Calculations on the (010) surface of Ti3MoCN (space group Imm2) (4.2 Å film) with LDA yield a near-Fermi-level density of states (DOS, window half-width ≈ 0.2 eV) of 0.819 states/eV per atom.